Calculated properties

α-cristobalite SiO2(101) with 4.9 single silanols per nm², band of the bend of OH bonded to Si (mixed with the Si-O stretch of OH bonded to Si; motion of the slab's own bonds; the higher in wavenumber of 2 such; 3 modes per cell) at the reacting site before the step O-SiMe3* + Si2Cl6 → O-Si(SiCl3)Cl2* + SiMe3Cl (earlier: SiMe3(NMe2) binds at O-H and loses NMe2 as HNMe2; SiCl3 = trichlorosilyl), 1.6 nm² cell by DFT (PBEsol) (remark: not checked against measurements) => integrated IR absorption intensity per cell, polarised along the surface normal 40 km/mol